DFT results

HSE06 on r2SCAN+rVV10 geometries gives Ti:Hf0.75Zr0.25O2 in the non-polar Pbcn phase, 6.25% Ti on cation sites (zero external stress, random alloy modelled by one Hf23Zr7Ti2O64 SQS) (remark: not checked against measurements) a highest filled level relative to the polar Pca21 phase's (aligned at the anions) of -0.39 eV and a lowest empty level relative to the polar Pca21 phase's (aligned at the anions) of 0.22 eV.

HSE06 on r2SCAN+rVV10 geometries gives monoclinic (P21/c) HfO2 with Mg on 3.12% of the cation sites and Ta on 6.25% of the cation sites (stress-free, one quasi-random Hf29Ta2MgO64 cell) (remark: not checked against measurements) a highest filled level relative to the polar Pca21 phase's (aligned at the anions) of 0.02 eV and a lowest empty level relative to the polar Pca21 phase's (aligned at the anions) of -0.10 eV.

HSE06 on r2SCAN+rVV10 geometries gives Hf0.5Zr0.5O2, tetragonal, S.G. P42/nmc, C on 1.56% of anion sites, compensating O vacancies on 1.56% of O sites (zero external stress, random alloy modelled by one Hf16Zr16CO62 SQS) (remark: not checked against measurements) a highest filled level relative to the polar Pca21 phase's (aligned at the anions) of 0.09 eV and a lowest empty level relative to the polar Pca21 phase's (aligned at the anions) of 0.43 eV.

HSE06 on r2SCAN+rVV10 geometries predicts that Ba,W co-doped antipolar orthorhombic Pbca HfO2 with 6.25% Ba and 6.25% W on the cation sites (zero external stress, random alloy modelled by one Hf28Ba2W2O64 SQS) (remark: not checked against measurements) has a highest filled level relative to the polar Pca21 phase's (aligned at the anions) of 0.21 eV and a lowest empty level relative to the polar Pca21 phase's (aligned at the anions) of -0.16 eV.

HSE06 on r2SCAN+rVV10 geometries predicts that Ba,W co-doped antipolar orthorhombic Pbca HfO2 with 3.12% Ba and 3.12% W on the cation sites (zero external stress, random alloy modelled by one Hf30BaWO64 SQS) (remark: not checked against measurements) has a highest filled level relative to the polar Pca21 phase's (aligned at the anions) of 0.11 eV and a lowest empty level relative to the polar Pca21 phase's (aligned at the anions) of -0.02 eV.

HSE06 on r2SCAN+rVV10 geometries gives Ca,Ta co-doped antipolar orthorhombic Pbca Hf0.5Zr0.5O2 with 6.25% Ca and 12.5% Ta on the cation sites (zero external stress, random alloy modelled by one Hf13Zr13Ta4Ca2O64 SQS) (remark: not checked against measurements) a highest filled level relative to the polar Pca21 phase's (aligned at the anions) of 0.12 eV and a lowest empty level relative to the polar Pca21 phase's (aligned at the anions) of -0.13 eV.

HSE06 on r2SCAN+rVV10 geometries gives the tetragonal P42/nmc phase of ZrO2 with Y (12.5% of cation sites) and Ge (6.25% of cation sites), charge-balanced by vacancies on 3.12% of the O sublattice (zero external stress, random alloy modelled by one Zr26Y4Ge2O62 SQS) (remark: not checked against measurements; the polar phase is strongly distorted) a highest filled level relative to the polar Pca21 phase's (aligned at the anions) of -0.12 eV and a lowest empty level relative to the polar Pca21 phase's (aligned at the anions) of 0.15 eV.

HSE06 on r2SCAN+rVV10 geometries gives centrosymmetric tetragonal P42/nmc Hf0.5Zr0.5O2 with S on 1.56% of the anion positions (zero external stress, random alloy modelled by one Hf16Zr16O63S SQS) (remark: not checked against measurements) a highest filled level relative to the polar Pca21 phase's (aligned at the anions) of -0.23 eV and a lowest empty level relative to the polar Pca21 phase's (aligned at the anions) of 0.13 eV.

HSE06 on r2SCAN+rVV10 geometries predicts that antipolar o-HfO2 (Pbca) with 6.25% Pr cation substitution compensated by 1.56% vacancies on the O sublattice (zero external stress, random alloy modelled by one Hf30Pr2O63 SQS) (remark: not checked against measurements; 4f levels left out) has a highest filled level relative to the polar Pca21 phase's (aligned at the anions) of -0.08 eV and a lowest empty level relative to the polar Pca21 phase's (aligned at the anions) of 0.65 eV.

HSE06 on r2SCAN+rVV10 geometries gives Sr+Mo co-substituted HfO2 with the tetragonal P42/nmc structure (cation-site fractions: 6.25% Sr, 6.25% Mo) (zero external stress, random alloy modelled by one Hf28Sr2Mo2O64 SQS) (remark: not checked against measurements; the tetragonal cell is distorted, and is tetragonal only on average) a highest filled level relative to the polar Pca21 phase's (aligned at the anions) of 0.02 eV and a lowest empty level relative to the polar Pca21 phase's (aligned at the anions) of 0.32 eV.

HSE06 on r2SCAN+rVV10 geometries predicts that antipolar orthorhombic (Pbca) HfO2 with N on 3.12% of the anion sites and H on 3.12% of the anion sites (Hf32O60N2H2 supercell, cell shape and volume relaxed to zero stress) (remark: not checked against measurements) has a highest filled level relative to the polar Pca21 phase's (aligned at the anions) of 0.14 eV and a lowest empty level relative to the polar Pca21 phase's (aligned at the anions) of -0.18 eV.

HSE06 on r2SCAN+rVV10 geometries gives Hf0.75Zr0.25O2 in the tetragonal P42/nmc structure with Y replacing 12.5% of the cations, charge-balanced by vacancies on 3.12% of the O sites (zero external stress, random alloy modelled by one Hf21Zr7Y4O62 SQS) (remark: not checked against measurements) a highest filled level relative to the polar Pca21 phase's (aligned at the anions) of -0.05 eV and a lowest empty level relative to the polar Pca21 phase's (aligned at the anions) of 0.43 eV.

HSE06 on r2SCAN+rVV10 geometries gives antipolar orthorhombic HfO2 (Pbca) with La substituting 6.25% of cation sites and 1.56% compensating O-site vacancies, dopants ordered plane by plane into adjacent cation planes perpendicular to the polar phase's b axis (Hf30La2O63 supercell, cell shape and volume relaxed to zero stress) (remark: not checked against measurements) a highest filled level relative to the polar Pca21 phase's (aligned at the anions) of -0.03 eV and a lowest empty level relative to the polar Pca21 phase's (aligned at the anions) of 0.65 eV.

HSE06 on r2SCAN+rVV10 geometries predicts that vacancy-compensated Cr-doped HfO2 (monoclinic, P21/c) with 12.5% Cr on cation sites and 3.12% vacancies on O sites (zero external stress, random alloy modelled by one Hf28Cr4O62 SQS) (remark: not checked against measurements) has a highest filled level relative to the polar Pca21 phase's (aligned at the anions) of -0.13 eV and a lowest empty level relative to the polar Pca21 phase's (aligned at the anions) of -0.62 eV.

HSE06 on r2SCAN+rVV10 geometries gives Y+V co-substituted HfO2 with the tetragonal P42/nmc structure (cation-site fractions: 3.12% Y, 3.12% V) (zero external stress, random alloy modelled by one Hf30YVO64 SQS) (remark: not checked against measurements; the tetragonal cell is distorted, and is tetragonal only on average) a highest filled level relative to the polar Pca21 phase's (aligned at the anions) of -0.13 eV and a lowest empty level relative to the polar Pca21 phase's (aligned at the anions) of 0.71 eV.